Q: What does HSE06-D3(BJ) on r2SCAN+rVV10 geometries give for MoSSe bilayer on the AbA BcB-to-AbA CaC sliding path, upper layer Se-Mo-S and lower layer S-Mo-Se (bottom to top) (biaxial strain of +4%, stacking sequence read from the bottom up, capital letters denote anions) (remark: not checked against measurements)?
A: The change in the electrostatic potential rise from the vacuum below to the vacuum above is 96.6 mV and the half the magnitude of the change in 2D out-of-plane polarization on switching is 0.428 pC/m.

Task: estimate the HSE06-D3(BJ) on r2SCAN+rVV10 geometries result for a bilayer of GaSe-type GaInS2 (S-Ga-In-S from the bottom) on GaSe-type GaInS2 (S-In-Ga-S from the bottom) sliding from AbbA BccB to AbbA CaaC stacking (sites lettered from the bottom, anions in capitals) (remark: not checked against measurements).
Answer: change in the electrostatic potential rise from the vacuum below to the vacuum above -8.6 mV and half the magnitude of the change in 2D out-of-plane polarization on switching 0.038 pC/m

Task: estimate the DFT (LDA) result for a PtSe₂-supported ZrSSe layer (Se-Zr-S bottom to top) under the AbC AbC → AbC BcA sliding transition (site order bottom to top, uppercase = anion, coherently strained layers) (remark: not checked against measurements; rough, as the gap is nearly or fully closed).
Answer: change in the electrostatic potential rise from the vacuum below to the vacuum above -18.3 mV, half the magnitude of the change in 2D out-of-plane polarization on switching 0.081 pC/m, interlayer slip barrier from AbC AbC stacking 58.80 meV per unit cell, sliding barrier per area out of AbC AbC stacking 5.046 meV/Å^2, barrier for layer sliding away from the AbC BcA registry 3.79 meV per unit cell and τ_max for interlayer sliding out of AbC AbC stacking 1010 MPa

Q: What does r2SCAN+rVV10 give for a bilayer of boron phosphide on MoSSe (Se-Mo-S from the bottom) sliding from AbA Bc to AbA Ca stacking (site order bottom to top, uppercase = anion, coherently strained layers) (remark: not checked against measurements; only one of the two stackings is stable, so it can't switch)?
A: The change in the electrostatic potential rise from the vacuum below to the vacuum above is -9.0 mV and the half the magnitude of the change in 2D out-of-plane polarization on switching is 0.040 pC/m.

Q: What does HSE06-D3(BJ) on r2SCAN+rVV10 geometries give for a bilayer of α-In2Se3-type Al2Te3 (fourfold side down) sliding from AbBcA BcCaB to AbBcA CaAbC stacking (sites labeled bottom to top, uppercase for anions and lowercase for cations) (remark: not checked against measurements; rough, as the gap is nearly or fully closed)?
A: The change in the electrostatic potential rise from the vacuum below to the vacuum above is 11.5 mV and the half the magnitude of the change in 2D out-of-plane polarization on switching is 0.051 pC/m.